Computed values

the (001) FePtNi surface (C2, monoclinic) (10.6 Å thick film) was studied in HSE06 (remark: doubtful: the run may have ended in a false, metastable or unconverged electronic or spin state), where its magnetic moment equals 1.54 μB per atom.